Computed values

DFT-PBEsol predicts that half-Heusler BiPtEr (-1% biaxial strain in the (001) plane) has a net magnetization of 0.91 μB/atom.

WC predicts that orthorhombic Pt5V (Cmmm, no. 65) has a net magnetization of 0.11 μB/atom.